Computed values

| Crystal | Symmetry | Case | Theory | Remark | Density of states within about 0.4 eV of the Fermi energy [states/eV per atom] |
|---|---|---|---|---|---|
| SrPd2Zn | C2/m | neutral interstitial Zn (Zn_{i}), 36-atom host supercell | DFT-r2SCAN | - | 0.325 |
| YSi2 | P6/mmm | In substituting for Y, 1 in 8 | DFT-PBEsol | - | 0.498 |
| Cu8P | I4/mmm | neutral P antisite on the Cu site (P_{Cu}) (next to 10 Cu and 2 P), 27-atom host supercell | DFT-r2SCAN | - | 0.306 |
| HfTaNb | P3m1 | - | DFT-PBEsol | - | 1.263 |
| TiNbMoGa | P4mm | Ge incorporated on the Ga sublattice (Ge_{Ga}), 1 out of 8 | DFT-r2SCAN | - | 0.486 |
| Ag3Cu3Al | R3m | In incorporated on the Ag sublattice (In_{Ag}) (site 3 of 3), 1 out of 12 | BEEF-vdW | - | 0.288 |
| Sc3N2 | P-3m1 | neutral H in an interstitial position (H_{i}), 35-atom host supercell | DFT-PBEsol | - | 0.384 |
| Al8Ge | I4/mmm | - | DFT (LDA) | doubtful | 0.442 |